MoNi2Zn, (110) film, about 7 Å thick, with Ti for the outermost Mo | LDA | N(E) within ~0.2 eV of EF: 0.818 states/eV per atom
tetragonal ordered Hf₀.₂Ti₀.₈C (I4/m) | LDA | N(E) within ~0.2 eV of EF: 0.152 states/eV per atom
tetragonal intermetallic PdAuAgIn (100) surface (I4̄m2), 8.3 Å slab | PBEsol | N(E) within ~0.2 eV of EF: 0.370 states/eV per atom
hexagonal intermetallic Gd₂Tl (112̄0) surface (P6₃/mmc), 5.4 Å slab | PBEsol | N(E) within ~0.2 eV of EF: 2.057 states/eV per atom | near-EF spin polarization: -32.01 %
intermetallic CaMgGa₂Al, (100)-oriented film, ~11 Å thick, outermost Al replaced by Ge | HISS | N(E) within ~0.2 eV of EF: 0.322 states/eV per atom
intermetallic CoPt₄, (101̄1)-oriented film, slab thickness ca. 7 Å, Miller indices {733} in the underlying cubic lattice, Ir substitution at the outermost Pt positions | PBEsol | N(E) within ~0.2 eV of EF: 1.500 states/eV per atom | near-EF spin polarization: -11.12 % | maximum site-projected spin moment: 1.968 μB
VNbCSn (P-6m2) | r2SCAN | N(E) within ~0.2 eV of EF: 0.556 states/eV per atom
hexagonal intermetallic Ni₅Cu (P6̄m2) | GAM | N(E) within ~0.2 eV of EF: 1.730 states/eV per atom | near-EF spin polarization: -82.39 % | maximum site-projected spin moment: 0.698 μB
Pd5Au (C2/m), (010) surface, 12.4 Å film | HSE06 (remark: doubtful) | N(E) within ~0.2 eV of EF: 1.234 states/eV per atom
PtSeTe (P21/m), (010) surface, 9.8 Å film | rev-vdW-DF2 (remark: doubtful) | N(E) within ~0.2 eV of EF: 0.407 states/eV per atom
BaCuSe2, (001) film, about 9 Å thick (on the ordered crystal's own axes) | HISS | N(E) within ~0.2 eV of EF: 0.173 states/eV per atom
tetragonal intermetallic ScRhCu₂ (I4/mmm) | HSEsol | N(E) within ~0.2 eV of EF: 0.254 states/eV per atom | avg. Fermi velocity vF: 6.229 10⁵ m/s
tetragonal intermetallic HfPd₄Au₄ (I4/mmm) | r2SCAN | N(E) within ~0.2 eV of EF: 0.213 states/eV per atom
tetragonal ZrTa₄C₅ (zirconium tantalum carbide) (I4/mmm), (001) facet, 11.2 Å slab | PBEsol | N(E) within ~0.2 eV of EF: 0.518 states/eV per atom
tetragonal intermetallic YIr₄Ga₆ (001) surface (I4̄2m), 9.2 Å slab | LDA | N(E) within ~0.2 eV of EF: 0.531 states/eV per atom
tetragonal intermetallic Zr₄Ag (001) surface (I4/mmm), 10.6 Å slab | rev-vdW-DF2 | N(E) within ~0.2 eV of EF: 1.129 states/eV per atom
intermetallic Co₂Ni, (001)-oriented film, slab thickness ca. 10 Å, Miller indices {100} in the underlying cubic lattice, Rh substitution at the outermost Co positions | HSE06 (remark: doubtful) | N(E) within ~0.2 eV of EF: 0.275 states/eV per atom | near-EF spin polarization: -40.68 %
tetragonal YZrGe (yttrium zirconium germanide) (I4/mmm), (100) facet, 8.2 Å slab | r2SCAN+SOC | N(E) within ~0.2 eV of EF: 1.176 states/eV per atom
tetragonal ScNiAlN (scandium nickel aluminum nitride) (P4/nmm), (100) facet, 6.6 Å slab | PBEsol | N(E) within ~0.2 eV of EF: 0.565 states/eV per atom
tetragonal intermetallic Ca₃Y (100) surface (P4/nmm), 9.4 Å slab | r2SCAN+SOC | N(E) within ~0.2 eV of EF: 1.404 states/eV per atom
YZrCu2Ga2 (P-6m2), (11-20) surface, 4.2 Å film | optB88-vdW | N(E) within ~0.2 eV of EF: 1.188 states/eV per atom
tetragonal SrScAs (strontium scandium arsenide) (P4/nmm), (100) facet, 10.6 Å slab | r2SCAN+D3(BJ)-ATM | N(E) within ~0.2 eV of EF: 0.710 states/eV per atom
tetragonal intermetallic MoFe₂Pt₃ (P4/mmm) | MS-B86bl | N(E) within ~0.2 eV of EF: 0.570 states/eV per atom | near-EF spin polarization: -20.67 % | maximum site-projected spin moment: 3.099 μB
CoPt (P4/nmm), (001) surface, 7.2 Å film | r2SCAN | N(E) within ~0.2 eV of EF: 1.055 states/eV per atom | near-EF spin polarization: -68.62 % | maximum site-projected spin moment: 2.092 μB
Cu3ZnAl2 (Imma), (001) surface, 6.3 Å film | r2SCAN+rVV10 (remark: doubtful) | N(E) within ~0.2 eV of EF: 0.245 states/eV per atom
Ti2CrZn (P4/mmm), (110) surface, 4.3 Å film | vdW-DF2 | N(E) within ~0.2 eV of EF: 1.058 states/eV per atom
Cu₅Sb (copper antimonide), (010)-oriented film, ~8 Å thick, outermost Sb replaced by Bi | HISS (remark: doubtful) | N(E) within ~0.2 eV of EF: 0.150 states/eV per atom
rhombohedral Sn₄SbP₂ (101̄1) surface (R3̄m), 10.5 Å slab | PBEsol | N(E) within ~0.2 eV of EF: 0.447 states/eV per atom
SrLaCo (Cmcm), (001) surface, 5.9 Å film | r2SCAN | N(E) within ~0.2 eV of EF: 1.222 states/eV per atom
orthorhombic Ag₂SbTe₂Se (110) surface (Cmc2₁), 12.4 Å slab | PBEsol | N(E) within ~0.2 eV of EF: 0.463 states/eV per atom
Si4C (I41/amd), (110) surface, 9.9 Å film | LDA | N(E) within ~0.2 eV of EF: 0.215 states/eV per atom
rhombohedral YAgAl₄Ge₂ (yttrium silver aluminum germanide) (R3̄m), (101̄0) facet, 4.9 Å slab | LDA | N(E) within ~0.2 eV of EF: 0.631 states/eV per atom